First-principles data

At the r2SCAN+rVV10 with HSE06 band edges level, a Nd₂O₃ (0001)/Bi₂Te₃ (0001) junction (remark: 4f levels left out) shows a valence-band offset (film minus the substrate) of -1.46 eV and a conduction-band offset (film minus the substrate) of 3.55 eV.
At the r2SCAN+rVV10 with HSE06 band edges level, a LiCoO₂ (0001)/MoSe₂ (0001) junction shows a valence-band offset (film minus the substrate) of -0.583 eV and a conduction-band offset (film minus the substrate) of 2.27 eV.
At the r2SCAN+rVV10 with HSE06 band edges level, a Rb₂HgO₂ (001)/NaBr (100) junction shows a valence-band offset (film minus the substrate) of 1.39 eV and a conduction-band offset (film minus the substrate) of -0.554 eV.
At the r2SCAN+rVV10 with HSE06 band edges level, a MnPS₃ (001)/AlN (101̄0) junction shows a valence-band offset (film minus the substrate) of -0.0595 eV and a conduction-band offset (film minus the substrate) of -2.72 eV.
According to r2SCAN+rVV10 with HSE06 band edges, P-43n Ag3PO4(110) on Ibam SiSe2(010), fit 2 has a valence-band offset (film minus the substrate) of 0.604 eV and a conduction-band offset (film minus the substrate) of -0.283 eV.
According to r2SCAN+rVV10 with HSE06 band edges, a WSe₂ (0001)/CaO (100) junction has a valence-band offset (film minus the substrate) of 0.302 eV and a conduction-band offset (film minus the substrate) of -3.59 eV.
According to r2SCAN+rVV10 with HSE06 band edges, Ia-3 La2O3(110) on Pm-3m BaZrO3(110) has a valence-band offset (film minus the substrate) of 0.523 eV and a conduction-band offset (film minus the substrate) of 0.754 eV.
According to r2SCAN+rVV10 with HSE06 band edges, a SrIn₂O₄ (001)/BP (100) junction has a valence-band offset (film minus the substrate) of -3.37 eV and a conduction-band offset (film minus the substrate) of -1.83 eV.
According to r2SCAN+rVV10 with HSE06 band edges, a t-HfO₂ (101)/InSb (110) junction has a valence-band offset (film minus the substrate) of -4.20 eV and a conduction-band offset (film minus the substrate) of 2.02 eV.
At the r2SCAN+rVV10 with HSE06 band edges level, a LiO (101̄0)/t-ZrO₂ (101) junction shows a valence-band offset (film minus the substrate) of 1.70 eV and a conduction-band offset (film minus the substrate) of 0.371 eV.
According to r2SCAN+rVV10 with HSE06 band edges, a Mg₄Ta₂O₉ (0001)/GeSe (100) junction has a valence-band offset (film minus the substrate) of -1.81 eV and a conduction-band offset (film minus the substrate) of 2.75 eV.
At the r2SCAN+rVV10 with HSE06 band edges level, P3121 Te(10-10) on P-4m2 AlInP2(001) [zincblende (100)] shows a valence-band offset (film minus the substrate) of 1.26 eV and a conduction-band offset (film minus the substrate) of -0.517 eV.